- ZrS3 (P21/m): r2SCAN+rVV10 shear modulus μ 26.1 GPa, modulus of elasticity 65.0 GPa, lateral contraction ratio ν 0.25, density ρ 3.72 g cm⁻³, hydrostatic bulk modulus 37.7 GPa, AU 2.3; vs lab value: density 3.66 g/cm³ (monoclinic, 298 K)
- AgAlTeS (Cc): r2SCAN+rVV10 shear modulus μ 18.2 GPa, modulus of elasticity 49.5 GPa, lateral contraction ratio ν 0.36, density ρ 4.85 g cm⁻³, hydrostatic bulk modulus 58.8 GPa, AU 1.0
- Sc8NiZn2 (C2/m): DFT-r2SCAN shear modulus μ 30.4 GPa, modulus of elasticity 79.7 GPa, lateral contraction ratio ν 0.31, density ρ 4.00 g cm⁻³, hydrostatic bulk modulus 69.9 GPa, AU 1.1
- ScTa2Ga4 (I4/mmm, tetragonal): DFT-r2SCAN shear modulus μ 80.2 GPa, modulus of elasticity 202 GPa, lateral contraction ratio ν 0.26, density ρ 9.51 g cm⁻³, hydrostatic bulk modulus 138 GPa, AU 0.61
- BaBi2Te4 (Cmcm): r2SCAN+rVV10 shear modulus μ 15.7 GPa, modulus of elasticity 41.7 GPa, lateral contraction ratio ν 0.33, density ρ 6.82 g cm⁻³, hydrostatic bulk modulus 40.5 GPa, AU 1.2
- FePd6In (P4/mmm, tetragonal): DFT-r2SCAN shear modulus μ 52.0 GPa, modulus of elasticity 142 GPa, lateral contraction ratio ν 0.36, density ρ 11.1 g cm⁻³, hydrostatic bulk modulus 171 GPa, AU 1.2
- orthorhombic antiperovskite Ca3AsN: DFT-r2SCAN shear modulus μ 49.5 GPa, modulus of elasticity 119 GPa, lateral contraction ratio ν 0.20, density ρ 3.26 g cm⁻³, hydrostatic bulk modulus 65.3 GPa, AU 0.02
- Ti2FeIr9 (P4/mmm, tetragonal): DFT-r2SCAN shear modulus μ 177 GPa, modulus of elasticity 446 GPa, lateral contraction ratio ν 0.26, density ρ 18.4 g cm⁻³, hydrostatic bulk modulus 316 GPa, AU 0.70
- Pt8Al2Si (C2/m, monoclinic): DFT-r2SCAN shear modulus μ 58.4 GPa, modulus of elasticity 160 GPa, lateral contraction ratio ν 0.37, density ρ 16.4 g cm⁻³, hydrostatic bulk modulus 206 GPa, AU 1.0
- garnet-type Li3Nd3W2O12: DFT-r2SCAN shear modulus μ 74.1 GPa, modulus of elasticity 188 GPa, lateral contraction ratio ν 0.27, density ρ 6.91 g cm⁻³, hydrostatic bulk modulus 135 GPa, AU 0.01
- La3Fe2Cu2Si4 (Immm, orthorhombic): DFT-r2SCAN shear modulus μ 54.0 GPa, modulus of elasticity 136 GPa, lateral contraction ratio ν 0.26, density ρ 5.97 g cm⁻³, hydrostatic bulk modulus 92.3 GPa, AU 0.09
- Ca2Ir3ZnGa4 (P-4m2, tetragonal): DFT-r2SCAN shear modulus μ 26.8 GPa, modulus of elasticity 74.5 GPa, lateral contraction ratio ν 0.39, density ρ 9.15 g cm⁻³, hydrostatic bulk modulus 110 GPa, AU 0.46
- Sc4Mg5Zr (P4/mmm, tetragonal): DFT-r2SCAN shear modulus μ 30.8 GPa, modulus of elasticity 78.0 GPa, lateral contraction ratio ν 0.27, density ρ 2.84 g cm⁻³, hydrostatic bulk modulus 55.7 GPa, AU 5.0
- CrSn(BO3)2 (P-1, triclinic): r2SCAN+U shear modulus μ 71.6 GPa, modulus of elasticity 184 GPa, lateral contraction ratio ν 0.29, density ρ 4.74 g cm⁻³, hydrostatic bulk modulus 130 GPa, AU 1.2
- BCBF (BaCa(BO3)F) (Cm, monoclinic): DFT-r2SCAN shear modulus μ 24.3 GPa, modulus of elasticity 66.0 GPa, lateral contraction ratio ν 0.36, density ρ 4.13 g cm⁻³, hydrostatic bulk modulus 77.8 GPa, AU 3.1
- MgAlO(PO4) (P21/c, monoclinic): DFT-r2SCAN shear modulus μ 46.7 GPa, modulus of elasticity 120 GPa, lateral contraction ratio ν 0.28, density ρ 2.72 g cm⁻³, hydrostatic bulk modulus 89.5 GPa, AU 0.44; vs lab value: MgAlO(PO4) (α, monoclinic): density 2.708 g/cm³ (298 K, calculated from X-ray cell)